First-principles data

monoclinic C16H12CuN4O4 [C2/c, no. 15] by r2SCAN+rVV10 → N 2p electron count per atom (filled states) 3.5, centre of gravity of the occupied N 2p states with respect to the top of the valence band -6.10 eV, H 1s electron count per atom (filled states) 0.6, centre of gravity of the occupied H 1s states with respect to the top of the valence band -6.97 eV
cubic GdRh4Cd [F-43m, no. 216] by r²SCAN → Cd 4d electron count per atom (filled states) 9.9, band center ε_4d − EF of occupied Cd states -8.84 eV
Ca2Mg3Au2In [Cm] by r²SCAN → Au 5d electron count per atom (filled states) 9.8, band center ε_5d − EF of occupied Au states -5.11 eV, In 5s electron count per atom (filled states) 1.6, band center ε_5s − EF of occupied In states -5.50 eV, In 5p electron count per atom (filled states) 3.2, band center ε_5p − EF of occupied In states -2.23 eV
rhombohedral Sr6CdSn(BO3)6 [R-3, no. 148] by r²SCAN → Cd 4d electron count per atom (filled states) 9.9, centre of gravity of the occupied Cd 4d states with respect to the top of the valence band -5.97 eV, Sn 5s electron count per atom (filled states) 0.6, centre of gravity of the occupied Sn 5s states with respect to the top of the valence band -7.67 eV, Sn 5p electron count per atom (filled states) 1.0, centre of gravity of the occupied Sn 5p states with respect to the top of the valence band -5.19 eV